Calculated properties

KNa5Si3Te9 (P213), temperature: 300
functional: Boltzmann equation in PET-MAD, on a structure that the potential relaxed and DFT didn't
mean relative phonon linewidth at 300 K (BTE, machine-learning potential): 8.13 %

orthorhombic RbCdAuTe2 (Pnma), temperature: 300
functional: Boltzmann equation in PET-MAD, on a structure that the potential relaxed and DFT didn't
mean relative phonon linewidth at 300 K (BTE, machine-learning potential): 12.39 %

VOF3 (I41/a), temperature: 300
functional: Boltzmann equation in PET-MAD, on a structure that the potential relaxed and DFT didn't
mean relative phonon linewidth at 300 K (BTE, machine-learning potential): 28.70 %

hexagonal AuVS2 (P63/mmc), temperature: 300
functional: Boltzmann equation in PET-OMat, on a structure that the potential relaxed and DFT didn't
mean relative phonon linewidth at 300 K (BTE, machine-learning potential): 5.90 %
relative coherence contribution to the lattice thermal conductivity at 300 K (BTE, machine-learned potential): 0.18 %
Γ_4ph/Γ_total of heat-carrying modes (300 K, BTE, ML potential): 8.0 %
thermal-conductivity-weighted median phonon mean free path at 300 K from the BTE with a machine-learning interatomic potential: 242.4 nm

tetragonal zinc nitride fluoride (I-42d), temperature: 300
functional: Boltzmann equation in PET-OMat, on a structure that the potential relaxed and DFT didn't
mean relative phonon linewidth at 300 K (BTE, machine-learning potential): 64.04 %

orthorhombic cesium chromate (Pnma), temperature: 300
functional: Boltzmann equation in PET-MAD, on a structure that the potential relaxed and DFT didn't
mean relative phonon linewidth at 300 K (BTE, machine-learning potential): 13.10 %

rhombohedral Ba3Pb3Cu3Sn3SbSe16 (R3c), temperature: 300
functional: Boltzmann equation in PET-MAD, on a structure that the potential relaxed and DFT didn't
mean relative phonon linewidth at 300 K (BTE, machine-learning potential): 11.69 %

Ag2CO3 (P21/m), temperature: 300
functional: Boltzmann equation in PET-MAD, on a structure that the potential relaxed and DFT didn't
mean relative phonon linewidth at 300 K (BTE, machine-learning potential): 11.98 %

cubic K3HTe (Pm-3m), temperature: 300
functional: Boltzmann equation in PET-MAD, on a structure that the potential relaxed and DFT didn't
mean relative phonon linewidth at 300 K (BTE, machine-learning potential): 9.40 %

monoclinic Li3Ag4Fe2Cr3O16 (Cm), temperature: 300
functional: Boltzmann equation in PET-OMat, on a structure that the potential relaxed and DFT didn't
mean relative phonon linewidth at 300 K (BTE, machine-learning potential): 48.65 %

orthorhombic Ca2CdBi2 (Cmc21), temperature: 300
functional: Boltzmann equation in PET-MAD, on a structure that the potential relaxed and DFT didn't
mean relative phonon linewidth at 300 K (BTE, machine-learning potential): 8.18 %

Cu2HfO4 (I41/a), temperature: 300
functional: Boltzmann equation in PET-OMat, on a structure that the potential relaxed and DFT didn't
mean relative phonon linewidth at 300 K (BTE, machine-learning potential): 1.67 %
relative coherence contribution to the lattice thermal conductivity at 300 K (BTE, machine-learned potential): 5.41 %
Γ_4ph/Γ_total of heat-carrying modes (300 K, BTE, ML potential): 4.0 %
thermal-conductivity-weighted median phonon mean free path at 300 K from the BTE with a machine-learning interatomic potential: 41.0 nm

triclinic K4NaCaNi6O12 (P1), temperature: 300
functional: Boltzmann equation in PET-OMat, on a structure that the potential relaxed and DFT didn't
mean relative phonon linewidth at 300 K (BTE, machine-learning potential): 2.90 %
relative coherence contribution to the lattice thermal conductivity at 300 K (BTE, machine-learned potential): 27.00 %
Γ_4ph/Γ_total of heat-carrying modes (300 K, BTE, ML potential): 13.0 %
thermal-conductivity-weighted median phonon mean free path at 300 K from the BTE with a machine-learning interatomic potential: 10.1 nm

SrLaScHfO6 (R3), temperature: 300
functional: Boltzmann equation in PET-MAD, on a structure that the potential relaxed and DFT didn't
mean relative phonon linewidth at 300 K (BTE, machine-learning potential): 8.22 %

monoclinic Cs2Hg3SiTe6 (C2/c), temperature: 300
functional: Boltzmann equation in PET-MAD, on a structure that the potential relaxed and DFT didn't
mean relative phonon linewidth at 300 K (BTE, machine-learning potential): 13.66 %

monoclinic copper(I) vanadate (Pc), temperature: 300
functional: Boltzmann equation in PET-MAD, on a structure that the potential relaxed and DFT didn't
mean relative phonon linewidth at 300 K (BTE, machine-learning potential): 13.01 %

orthorhombic TlAgCdTe2 (Pnma), temperature: 300
functional: Boltzmann equation in PET-MAD, on a structure that the potential relaxed and DFT didn't
mean relative phonon linewidth at 300 K (BTE, machine-learning potential): 28.49 %

rhombohedral Sr2Pb6NiSi6O21 (R-3c), temperature: 300
functional: Boltzmann equation in PET-OMat, on a structure that the potential relaxed and DFT didn't
mean relative phonon linewidth at 300 K (BTE, machine-learning potential): 8.60 %

cubic Rb2Ni2Cr3O12 (P213), temperature: 300
functional: Boltzmann equation in PET-OMat, on a structure that the potential relaxed and DFT didn't
mean relative phonon linewidth at 300 K (BTE, machine-learning potential): 9.56 %

orthorhombic Cs2Cu2SnSe4 (Ibam), temperature: 300
functional: Boltzmann equation in PET-MAD, on a structure that the potential relaxed and DFT didn't
mean relative phonon linewidth at 300 K (BTE, machine-learning potential): 17.10 %

monoclinic nickel bromate (P21), temperature: 300
functional: Boltzmann equation in PET-OMat, on a structure that the potential relaxed and DFT didn't
mean relative phonon linewidth at 300 K (BTE, machine-learning potential): 5.00 %
relative coherence contribution to the lattice thermal conductivity at 300 K (BTE, machine-learned potential): 23.00 %
Γ_4ph/Γ_total of heat-carrying modes (300 K, BTE, ML potential): 23.0 %
thermal-conductivity-weighted median phonon mean free path at 300 K from the BTE with a machine-learning interatomic potential: 12.3 nm

orthorhombic Er2VO5 (Pnma), temperature: 300
functional: Boltzmann equation in PET-OMat, on a structure that the potential relaxed and DFT didn't
mean relative phonon linewidth at 300 K (BTE, machine-learning potential): 2.37 %
relative coherence contribution to the lattice thermal conductivity at 300 K (BTE, machine-learned potential): 7.67 %
Γ_4ph/Γ_total of heat-carrying modes (300 K, BTE, ML potential): 3.9 %
thermal-conductivity-weighted median phonon mean free path at 300 K from the BTE with a machine-learning interatomic potential: 49.5 nm

YO2H (P21/m), temperature: 300
functional: Boltzmann equation in PET-MAD, on a structure that the potential relaxed and DFT didn't
mean relative phonon linewidth at 300 K (BTE, machine-learning potential): 49.74 %

rhombohedral TlAgBi2Se4 (R-3m), temperature: 300
functional: Boltzmann equation in PET-MAD, on a structure that the potential relaxed and DFT didn't
mean relative phonon linewidth at 300 K (BTE, machine-learning potential): 12.97 %